formula; space group; system; theory; result
Sc4PtCu2Al; R-3m; (11-20) surface, 11.5 Å film; r²SCAN+SOC; average DOS within approximately ±0.2 eV of the Fermi level 0.731 states/eV per atom
Hf2TaSi2; -; slab cut parallel to the (100) plane, thickness ≈ 14 Å, indices referred to the ordered cell; DFT (LDA); average DOS within approximately ±0.2 eV of the Fermi level 0.721 states/eV per atom
Y3PdAl3Si2; -; slab cut parallel to the (10-10) plane, ~12 Å thick, indexed on the ordered crystal's axes, outermost Y replaced by La; hybrid DFT (HSE06); average DOS within approximately ±0.2 eV of the Fermi level 0.188 states/eV per atom
SrCo4Ge6; -; slab cut parallel to the (001) plane, ~8 Å thick, indexed on the ordered crystal's axes, outermost Ge replaced by Pb; DFT-PBEsol; average DOS within approximately ±0.2 eV of the Fermi level 0.534 states/eV per atom
RuNi3Cu2; P3m1; -; hybrid DFT (HSE06); "average DOS within approximately ±0.2 eV of the Fermi level 0.355 states/eV per atom; degree of spin polarisation around E_F -16.42 %; largest local spin magnetic moment μ_spin 1.036 μB"
NbPtSi (1 1 0); Pnma; 8.2-Å-thick slab; EV93; average DOS within approximately ±0.2 eV of the Fermi level 0.690 states/eV per atom
NbPd; -; slab cut parallel to the (101) plane, film thickness ~9 Å, {111}-oriented with respect to the parent cubic axes, Mn in place of the outermost Nb; DFT (r2SCAN); "average DOS within approximately ±0.2 eV of the Fermi level 0.688 states/eV per atom; degree of spin polarisation around E_F -3.01 %; largest local spin magnetic moment μ_spin 4.248 μB"
Ta3Mo4 (0 0 1); I4/mmm; 11.2-Å-thick slab; optB88-vdW; average DOS within approximately ±0.2 eV of the Fermi level 1.556 states/eV per atom